DFT-r2SCAN predicts that Y3Sb5O12 in I213 has a cell volume per atom of 15.6 Å³ per atom.
the Bethe-Salpeter equation (on r²SCAN's bands) gives HfPb2O4 in P42/mbc (gap: HSE06) a Bethe-Salpeter binding energy Eb of the first singlet exciton of 0.309 eV, an energy of the first bright exciton relative to the lowest singlet exciton of 183 meV, an offset above S1 of the lowest singlet exciton that is not optically dark of 183 meV, a total oscillator strength density of the lowest-lying bright exciton of 0.94 per nm³, an oscillator strength of the first bright exciton along its strongest polarization direction of 2.8 per nm³ and a singlet–triplet energy gap ΔEST of 104.8 meV.